Simulation summary

Compound & Space group & System & Theory & Remark & Result & measured \\
\hline
monoclinic V$_{4}$Ta$_{3}$HfC$_{8}$ & Pm, monoclinic & neutral C vacancy (site 7 of 8), cell size N$_{atoms}$ = 32 & HSEsol & - & mean density of states in a window of roughly ±0.4 eV centred on E$_{F}$ 0.330 states/eV per atom & - \\
Ba5Ta4O15 & P-3m1 & - & PBEsol0 & - & calculated width of the largest electronic gap close to E$_{F}$ 5.171 eV; calculated energy gap between occupied and unoccupied states 5.171 eV & optical gap = 3.97 eV (hexagonal layered perovskite, powder, 298 K, UV-vis diffuse reflectance) \\
tetragonal Ga$_{2}$NiPtSr & P4/nmm, tetragonal & neutral Ga vacancy (4-fold site), 30-atom cell, chemical potentials of the pure elements & GGA-PBEsol & - & formation energy 1.83 eV & - \\
(1 1 0)-oriented monoclinic MgSr$_{8}$Ba$_{2}$ surface & C2/m, monoclinic & 18.2 Å thick layer & r²SCAN+SOC & - & calculated VBM–CBM gap 0.00 eV & - \\
cubic AlKFr$_{2}$Cl$_{6}$ & Fm$\bar{3}$m, cubic & - & HSE & - & calculated direct band gap 5.990 eV & - \\
HgMnF6 & R-3 & neutral Mn vacancy, 32-atom cell & GGA-PBEsol & - & total magnetization of the cell 5 μ_B; maximum atom-resolved spin moment 2.127 μ_B & - \\
tetragonal NiTiGe & P4/nmm, tetragonal & Ta substitutional on Ti, 1 out of 8 & r²SCAN & - & length of lattice vector a 3.671 Å; length of lattice vector c 6.219 Å; average distance from the impurity site to the 9 nearest atoms 2.690 Å; volumetric strain based on volume per atom 0.293 % & - \\
orthorhombic AuPt & Pmmn, orthorhombic & - & GGA-PBEsol & - & mean density of states in a window of roughly ±0.4 eV centred on E$_{F}$ 0.976 states/eV per atom; Voigt–Reuss–Hill shear modulus 42.82 GPa; Young's modulus E in the Hill approximation 120.8 GPa; VRH Poisson's ratio 0.410; polycrystalline longitudinal sound velocity 3.715 km s⁻¹; polycrystalline transverse sound velocity 1.450 km s⁻¹ & - \\
orthorhombic PtIr$_{3}$Nb$_{4}$Ca$_{2}$ & Amm2, orthorhombic & - & HSE & - & calculated VBM–CBM gap 0.00 eV & - \\
(10$\bar{1}$0)-oriented rhombohedral AgSb$_{3}$ surface & R$\bar{3}$m, rhombohedral & 12.1 Å thick layer & LDA & doubtful: it includes the strain energy of another functional's geometry & surface energy σ 0.70 J m-2 & - \\
(0 0 1)-oriented cubic TiMnF$_{6}$ surface & Fm$\bar{3}$m, cubic & 15.8 Å thick layer & WC & doubtful: it includes the strain energy of another functional's geometry & surface energy σ 0.23 J m-2 & - \\
orthorhombic GeSbTe & Pnna, orthorhombic & - & r²SCAN & - & electron effective mass m* 0.41 m_e & - \\
KNaCd2Sb2 & P-3m1 & (11-20) surface, 9.6 Å film & GGA-PBEsol & - & ionisation energy 3.68 eV & - \\
monoclinic PbLaO$_{2}$Cl & P2$_{1}$/m, monoclinic & - & PBEsol+D3 & - & ΔE$_{f}$ -2.46 eV per atom & - \\
Fr3IrF6 & Fm-3m & - & r²SCAN & - & calculated direct band gap 2.810 eV & - \\
PdFe2CoNi & P4mm & - & optPBE-vdW & - & mean density of states in a window of roughly ±0.4 eV centred on E$_{F}$ 1.032 states/eV per atom; spin polarisation in the vicinity of the Fermi level -59.24 %; maximum atom-resolved spin moment 2.850 μ_B & - \\
(1 1 0)-oriented orthorhombic PtMo surface & Pmma, orthorhombic & 8.1 Å thick layer & GGA-PBEsol & - & average nearest-neighbour interatomic distance 2.625 Å; geometric slab thickness excluding atomic radii 6.815 Å; separation of the closest pair of atoms 2.536 Å & - \\
SnGeBi4Te8 & P2/m & sheet, 1 layer & r²SCAN+rVV10 & - & calculated VBM–CBM gap 0.87 eV & - \\
tetragonal NiRh$_{2}$MgN & P4/mmm, tetragonal & Ga substitutional on Ni, 1 out of 6 & r²SCAN & - & mean density of states in a window of roughly ±0.4 eV centred on E$_{F}$ 0.511 states/eV per atom & - \\
LaO2 & Amm2 & (010) surface, 3.7 Å film & HISS & doubtful: it includes the strain energy of another functional's geometry & surface energy σ 0.78 J m-2 & - \\
(11$\bar{2}$0)-oriented rhombohedral InCdAsS surface & R3m, rhombohedral & 12.7 Å thick layer & r²SCAN+SOC & - & ionisation energy 5.50 eV & - \\
monoclinic Ta$_{6}$Y$_{3}$ON$_{11}$ & Cm, monoclinic & distant dopant pair & HISS & doubtful: it includes the strain energy of another functional's geometry & energy change ΔE on forming the pair from isolated defects 1.373 eV & - \\
Mn5Si & P-62m & (10-10) surface, 11.0 Å film & PBEsol+DMFT & - & largest screened d-shell local moment in the paramagnetic phase 3.110 μ_B; maximum short-time (τ = 0) d-shell moment 3.365 μ_B & - \\
Sc2TaBC & C2 & - & GGA-PBEsol & - & mean density of states in a window of roughly ±0.4 eV centred on E$_{F}$ 0.553 states/eV per atom; Voigt–Reuss–Hill shear modulus 84.31 GPa; Young's modulus E in the Hill approximation 206.9 GPa; largest normal-mode wavenumber at the simulation cell's Brillouin-zone center 675.5 cm-1; mixing enthalpy with respect to C2/c Sc$_{2}$TaC$_{2}$ and C2/c Sc$_{2}$TaB$_{2}$ -5.941 meV/atom; VRH Poisson's ratio 0.227 & - \\